{"compound": "surface reaction CCH2CH2CCCH2CHC_ads → CCH2CH2CCCHCHC_ads + H_ads on single-crystal Ru(0001)", "method": "rev-vdW-DF2", "remark": "this method missed its lab check", "activation barrier from the adsorbed reactant [eV]": 0.68}
{"compound": "reaction Ta(HN(CH3)2)(N(CH3)2)2N* → Ta(N(CH3)2)2N* + HN(CH3)2* on N-terminated ε-TaN(10-11)", "method": "optB88-vdW//rev-vdW-DF2", "remark": "the same calculation in rev-vdW-DF2 missed its lab check", "activation barrier from the adsorbed reactant [eV]": 0.78}
{"compound": "the reaction OH* → H* + O* on Si-terminated tetragonal MoSi2(112) precovered with 7.3 O per nm²", "system": "1.24 nm² cell", "method": "rev-vdW-DF2", "remark": "this method missed its lab check on clean surfaces' barriers; the surface itself rearranges; the layer rearranges into a lower form than its reference; the layer has a lower arrangement that the search missed; counts from the reactant's rearranged layer; may include a further rebuilding of the surface", "activation barrier from the adsorbed reactant [eV]": 0.44, "reverse activation barrier from the separately adsorbed products [eV]": 1.57}
{"compound": "Rh–ring bond cleavage in Rh(cyclo[CCHCHCHCH])(CH2CHCHCH2)* on Rh(111) to give adsorbed Rh(CH2CHCHCH2) and adsorbed cyclo[CCHCHCHCH]", "method": "optB88-vdW//rev-vdW-DF2", "remark": "the same calculation in rev-vdW-DF2 missed its lab check; the top lies below the separated reactants or products", "activation barrier from the adsorbed reactant [eV]": 0.89}
{"compound": "surface reaction CH2CHCCH_ads → CH2CHCC_ads + H_ads on single-crystal Mo(111)", "method": "r2SCAN+rVV10//rev-vdW-DF2", "remark": "the same calculation in rev-vdW-DF2 missed its lab check", "activation barrier from the adsorbed reactant [eV]": 0.37, "energy of the transition state relative to the gas-phase reactant [eV]": -4.15}
{"compound": "surface reaction WOCl_ads → WO_ads + Cl_ads on single-crystal W(110)", "method": "r2SCAN+rVV10//rev-vdW-DF2", "remark": "the same calculation in rev-vdW-DF2 missed its lab check", "activation barrier from the adsorbed reactant [eV]": 0.79}
{"compound": "surface reaction SiClN(CH3)2* → SiN(CH3)2* + Cl* on the Si-terminated IrSi(011) surface (axes b < a < c)", "method": "RPBE//rev-vdW-DF2", "activation barrier from the adsorbed reactant [eV]": 0.86}
{"compound": "the reaction cyclo[C(CH3)(NCH3)N(CH3)Si]* → SiC(CH3)(NCH3)2* on Ir(111)", "method": "optB88-vdW//rev-vdW-DF2", "remark": "the same calculation in rev-vdW-DF2 missed its lab check; only an estimate, as no saddle converged; further bonds break past the saddle; the top lies below the separated reactants or products", "activation barrier from the adsorbed reactant [eV]": 1.29}
{"compound": "surface step CH3C(CH3)CH3(ads) → CH3C(CH2)CH3(ads) + H(ads) on CsCl-structured RuSi(110) with mixed Ru/Si termination", "method": "RPBE//rev-vdW-DF2", "activation barrier from the adsorbed reactant [eV]": 0.47}
{"compound": "the reaction Co(CH2CHCH2)(CO)2* → Co(CH2CHCH2)(CO)* + CO* on Co(0001)", "method": "rev-vdW-DF2", "remark": "this method missed its lab check; the saddle has no imaginary mode on a rigid slab", "activation barrier from the adsorbed reactant [eV]": 0.27}
{"compound": "reaction Co(tmeda)* → Co(CH3N(CH3)CH2CHN(CH3)CH3)* + H* on Si-terminated CoSi2(111)", "system": "tmeda: tetramethylethylenediamine", "method": "optB88-vdW//rev-vdW-DF2", "remark": "the same calculation in rev-vdW-DF2 missed its lab check; the barrier may be too low, as DFT didn't follow the whole path", "activation barrier from the adsorbed reactant [eV]": 1.01}
{"compound": "the reaction SiHBr2* → SiBr2* + H* on Si-terminated TaSi2(10-12)", "method": "r2SCAN+rVV10//rev-vdW-DF2", "remark": "the same calculation in rev-vdW-DF2 missed its lab check", "activation barrier from the adsorbed reactant [eV]": 0.24}